[HSE06+D3] Te2As2S, 2D sheet, two layers, turned 180°, Te over S: electron affinity χ = 3.84 eV
[HISS] magnesium gallium sulfide Mg2Ga2S5, 2D sheet, two layers, turned 180°, S over S: electron affinity χ = 3.47 eV
[mBEEF] lead zinc selenide PbZnSe2, 2D sheet (remark: doubtful): electron affinity χ = 2.57 eV
[HISS] nickel oxide NiO2, 2D sheet, two layers, turned 180°, O over Ni: electron affinity χ = 6.89 eV
[rev-vdW-DF2] lead bismuth sulfide Pb2Bi2S5, 2D sheet, two layers, turned 180°, S over S: electron affinity χ = 5.44 eV
[MGGAC] Sb2SSe2, 2D sheet, two layers, turned 180°, Se over S: electron affinity χ = 4.70 eV
[HSE06+D3] gallium selenide GaSe, 2D sheet: electron affinity χ = 3.51 eV
[r²SCAN+D3(BJ)] calcium indium sulfide Ca2In2S5, 2D sheet: electron affinity χ = 4.50 eV
[HSE06 hybrid DFT] manganese gallium selenide Mn2Ga2Se5, 2D sheet, two layers, parallel, Se over Ga (remark: doubtful): electron affinity χ = 4.05 eV
[MS1] SiS2, 2D sheet, two layers, parallel, S over S: electron affinity χ = 4.72 eV
[r²SCAN+rVV10] ordered InSe0.5S0.5, 2D sheet, two layers, parallel, S over a hollow (remark: doubtful): electron affinity χ = 4.40 eV
[DFT-LDA] VSe2H, sheet, two layers, turned 180°, Se over Se: electron affinity χ = 4.58 eV
[r²SCAN+D3(BJ)] CaMgSbI, 2D sheet, two layers, turned 180°, I over Ca: electron affinity χ = 3.55 eV
[r²SCAN+D3(BJ)] BSe, 2D sheet, two layers, parallel, Se over Se: electron affinity χ = 2.95 eV
[rVV10] GeP, 2D sheet, two layers, turned 180°, P over Ge (remark: doubtful): electron affinity χ = 4.95 eV
[r²SCAN+rVV10] SnAt2, 2D sheet, two layers, parallel, At over Sn: electron affinity χ = 3.83 eV